Simulation summary

1. NiTa (No. 129), +0.75% biaxial strain in the (001) plane: EAM (force field) E_strained − E_unstrained 0.394 meV atom⁻¹, average in-plane stress (tensile positive) 0.565 GPa
2. Ca₆Se₈Zr (No. 225), -1.2% biaxial strain in the (111) plane: r2SCAN meta-GGA E_strained − E_unstrained 2.237 meV atom⁻¹, average in-plane stress (tensile positive) -1.115 GPa
3. MgAuZn2Se4 (I-42m), +1.2% biaxial strain in the (001) plane: PET-OMAD-S (machine-learned potential) E_strained − E_unstrained 0.799 meV atom⁻¹, average in-plane stress (tensile positive) 0.448 GPa
4. ordered Sc₀.₂₅In₀.₂₅Al₀.₅N (No. 115), +2.4% biaxial strain in the (001) plane, other dimensions held: SCAN E_strained − E_unstrained 15.50 meV atom⁻¹, average in-plane stress (tensile positive) 8.139 GPa
5. O₂Si (No. 182), +0.8% uniaxial strain along [0001]: SCAN+rVV10 E_strained − E_unstrained 0.720 meV atom⁻¹, longitudinal stress in uniaxial tension (+) or compression (−) 1.955 GPa
6. GaAl3AsSb3 (P3m1), -1.2% uniaxial strain along [0001]: r2SCAN+SOC E_strained − E_unstrained 1.482 meV atom⁻¹, longitudinal stress in uniaxial tension (+) or compression (−) -1.426 GPa
7. BaBi₂S₅Sr (No. 8), +1.2% shear strain between [100] and [010]: DFT (PBEsol) E_strained − E_unstrained 0.305 meV atom⁻¹, shear stress component 0.285 GPa
8. AgCs₂Se₄Ta (No. 70), +2% uniaxial strain along [010]: r2SCAN meta-GGA E_strained − E_unstrained 0.702 meV atom⁻¹, longitudinal stress in uniaxial tension (+) or compression (−) 0.308 GPa
9. rhombohedral MoS₂, +2% uniaxial strain along [1-100]: DFT-LDA E_strained − E_unstrained 4.646 meV atom⁻¹, longitudinal stress in uniaxial tension (+) or compression (−) 4.388 GPa
10. Ag4Al3 (Immm), +2% biaxial strain in the (001) plane, other dimensions held: EAM (force field) (remark: doubtful: it relaxed to a cell whose proportions differ from the given one's by over 8%) E_strained − E_unstrained 8.605 meV atom⁻¹, average in-plane stress (tensile positive) 3.712 GPa
11. Cd₅MgTe₆ (No. 21), +4.5% shear strain between [010] and [001]: AM05 E_strained − E_unstrained 3.935 meV atom⁻¹, shear stress component 0.826 GPa
12. CdIn₂S₄ (No. 121), +1.5% shear strain between [001] and [100]: PET-MAD-S 1.6 (machine-learned potential) E_strained − E_unstrained 0.364 meV atom⁻¹, shear stress component 0.303 GPa
13. ordered Ge₀.₅Si₀.₅O₂ (No. 65), +1.6% biaxial strain in the (010) plane, other dimensions held: WC E_strained − E_unstrained 10.32 meV atom⁻¹, average in-plane stress (tensile positive) 11.88 GPa
14. monoclinic HfO₂ (No. 14), +3% shear strain between [100] and [010]: DFT (PBEsol) E_strained − E_unstrained 4.507 meV atom⁻¹, shear stress component 4.210 GPa
15. Al₅Hf (No. 65), +1% uniaxial strain along [001]: PET-OMat-S (machine-learned potential) E_strained − E_unstrained 0.602 meV atom⁻¹, longitudinal stress in uniaxial tension (+) or compression (−) 1.161 GPa
16. O₂Sn (No. 61), +1.5% biaxial strain in the (001) plane, other dimensions held: r2SCAN meta-GGA E_strained − E_unstrained 6.364 meV atom⁻¹, average in-plane stress (tensile positive) 5.393 GPa
17. O₂Ti-II, -1.5% biaxial strain in the (001) plane, other dimensions held: DFT-LDA E_strained − E_unstrained 7.850 meV atom⁻¹, average in-plane stress (tensile positive) -8.752 GPa
18. ordered In₀.₆Ga₀.₄P₀.₄Sb₀.₆ (No. 160), +0.5% uniaxial strain along [0001]: r2SCAN+D4 E_strained − E_unstrained 0.226 meV atom⁻¹, longitudinal stress in uniaxial tension (+) or compression (−) 0.503 GPa
19. NbCoSi (F-43m), +4.5% uniaxial strain along [111], other dimensions held: r2SCAN meta-GGA E_strained − E_unstrained 29.67 meV atom⁻¹, longitudinal stress in uniaxial tension (+) or compression (−) 14.15 GPa
20. InScSe₂ (No. 194), -2% biaxial strain in the (0001) plane: r2SCAN-L E_strained − E_unstrained 5.764 meV atom⁻¹, average in-plane stress (tensile positive) -1.886 GPa
21. Lu2C3N6 (R-3c), +0.8% uniaxial strain along [1-100]: r2SCAN meta-GGA E_strained − E_unstrained 0.144 meV atom⁻¹, longitudinal stress in uniaxial tension (+) or compression (−) 0.379 GPa
22. As₂EuMg₂ (No. 164), -1% biaxial strain in the (0001) plane: CHGNet 0.3.0 (machine-learned potential) E_strained − E_unstrained 1.163 meV atom⁻¹, average in-plane stress (tensile positive) -0.737 GPa
23. Al₂In₂N₃Sb (No. 6), +3% biaxial strain in the (100) plane: PET-OMat-S (machine-learned potential) E_strained − E_unstrained 16.79 meV atom⁻¹, average in-plane stress (tensile positive) 4.992 GPa
24. Ge₂Si (No. 164), -1.5% biaxial strain in the (0001) plane: r2SCAN meta-GGA E_strained − E_unstrained 6.649 meV atom⁻¹, average in-plane stress (tensile positive) -3.168 GPa
25. ordered In₀.₅Al₀.₅P₀.₅As₀.₅ (No. 160), +3% biaxial strain in the (0001) plane: PET-OMat-S (machine-learned potential) E_strained − E_unstrained 18.63 meV atom⁻¹, average in-plane stress (tensile positive) 3.770 GPa
26. CaGeO₃ perovskite (No. 62), -0.5% uniaxial strain along [001]: DFT (PBEsol) E_strained − E_unstrained 0.200 meV atom⁻¹, longitudinal stress in uniaxial tension (+) or compression (−) -1.228 GPa
27. A-type O₃Y₂, +2.4% biaxial strain in the (0001) plane: mBEEF E_strained − E_unstrained 13.44 meV atom⁻¹, average in-plane stress (tensile positive) 6.428 GPa
28. BaZnO2 (Cmcm), +1% biaxial strain in the (010) plane: DFT (PBEsol) E_strained − E_unstrained 1.424 meV atom⁻¹, average in-plane stress (tensile positive) 1.672 GPa
29. ordered MgS₀.₅Se₀.₅ (No. 166), +0.5% biaxial strain in the (0001) plane: r2SCAN meta-GGA E_strained − E_unstrained 0.450 meV atom⁻¹, average in-plane stress (tensile positive) 0.808 GPa
30. inverse perovskite Ca₃OSn, -4.5% uniaxial strain along [111], other dimensions held: GAM E_strained − E_unstrained 19.16 meV atom⁻¹, longitudinal stress in uniaxial tension (+) or compression (−) -5.759 GPa
31. Mg₄O₇Zn₃ (No. 139), -3% biaxial strain in the (001) plane: rigid-ion Morse (force field) E_strained − E_unstrained 20.30 meV atom⁻¹, average in-plane stress (tensile positive) -12.58 GPa
32. AsCu₃S₄ (No. 215), -1% uniaxial strain along [110]: HSE06 hybrid DFT E_strained − E_unstrained 0.529 meV atom⁻¹, longitudinal stress in uniaxial tension (+) or compression (−) -0.927 GPa